Computed values

At the MS0 level, SrAg₂SeTe (112̄0) (#156) (t_film = 4.5 Å) shows an EA of 2.9 eV.
According to optB88-vdW, a freestanding sheet of NiS₂ (#14) (2L) has an EA of 4.8 eV.
At the r2SCAN level, CdSe (001) (#136) (t_film = 10.8 Å) shows an EA of 4.2 eV. Measurements on CdSe (P63mc) find an electron affinity of 4.95 eV (approximate value).
At the revTPSS level, a freestanding sheet of Sn₃PtS₈ (#10) (2L) shows an EA of 4.7 eV.
At the HSE06 level, CdZn₃Se₂Te₂ (112̄0) (#160) (t_film = 10.5 Å) shows an EA of 3.6 eV.
According to PBEsol, LiCl (001) (#136) (t_film = 11.8 Å) has an EA of 1.6 eV.
According to HISS, the (11-20) surface of MgPb3S4 (R-3m) (8.1 Å film) has an EA of 2.8 eV.
According to PBEsol, tetragonal HfO₂ (100) (t_film = 3.6 Å) has an EA of 2.2 eV. As measured, HfO2 (phase not stated) has an electron affinity of 2.7 eV.
At the PBEsol level, the (101) surface of CaWO4 (I41/a) (4.7 Å film) shows an EA of 2.4 eV.
At the HISS+SOC level, the (010) surface of Mg2ZrO4 (C2/m) (5.0 Å film) shows an EA of 2.4 eV.
According to HSE06, Sn₂SiGe₃ (100) (#119) (H-passivated thin film, t = 8.4 Å) (remark: doubtful: this k-mesh is coarse for a metal) has an EA of 3.4 eV.
At the r2SCAN level, the (100) surface of weissbergite (TlSbS2) (P-1) (8.6 Å film) shows an EA of 3.8 eV.
At the r2SCAN level, Cd₂HgTe₃ (100) (#44) (t_film = 9.2 Å) shows an EA of 3.9 eV.
At the PBEsol level, BaAu₂SnS₄ (010) (#23) (t_film = 11.5 Å) shows an EA of 4.4 eV.
At the HSE06 level, Ca₄ZnO₅ (110) (#79) (t_film = 10.4 Å) shows an EA of 1.0 eV.
According to HSE06+D3(BJ), a sheet of InSbTe3 (Pnma) (2 layers) has an EA of 4.2 eV.
At the HISS level, RbK₂P (110) (#225) (t_film = 16.8 Å) shows an EA of 1.7 eV.
At the LDA level, a freestanding sheet of TeAsI (#11) (2L) shows an EA of 4.4 eV.
At the r2SCAN level, a film, in (010) orientation, of Ca₂VO₄ (~14 Å thick, indexed on the ordered crystal's axes, outermost Ca replaced by Mg) shows an EA of 3.5 eV.
According to r2SCAN+D3(BJ)-ATM, Sc₂InAlN₄ (110) (#123) (t_film = 8.9 Å) has an EA of 3.1 eV.
According to r2SCAN+rVV10, the (001) surface of KHgS (C2/m) (14.2 Å film) has an EA of 1.9 eV.
At the HISS level, Mg₂Cd₃Te₅ (100) (#44) (t_film = 9.2 Å) shows an EA of 3.3 eV.
At the PBEsol level, In₃Ga₂AsSb₄ (010) (#8) (t_film = 8.9 Å) shows an EA of 4.0 eV.
At the HSE06 level, the (100) surface plane of zhangpeishanite (BaFCl) (t_film = 10.9 Å) shows an EA of 0.9 eV.
At the r2SCAN level, Na₂CdSTe (112̄0) (#156) (t_film = 11.4 Å) shows an EA of 2.8 eV.
At the HSE06 level, Ba₂SrSb₂ (112̄0) (#164) (t_film = 8.6 Å) shows an EA of 2.4 eV.
According to HSE06, Ba₂Se₃ (001) (#2) (t_film = 13.0 Å) has an EA of 2.2 eV.
At the r2SCAN level, a freestanding sheet of CuC₄N₂H₄Cl₂ shows an EA of 4.6 eV.
At the r2SCAN+rVV10 level, SrMnF₆ (112̄0) (#166) (t_film = 10.7 Å) shows an EA of 6.0 eV.
At the HISS level, σ-Ni₂P₂O₇ (010) (t_film = 9.8 Å) (remark: not the ground state) shows an EA of 3.3 eV.
At the HSE06 level, the (110) surface of Mg2Cr2O7 (C2/m) (9.9 Å film) shows an EA of 4.2 eV.
At the optPBE-vdW level, NbVO₅ (100) (#129) (t_film = 16.9 Å) shows an EA of 5.8 eV.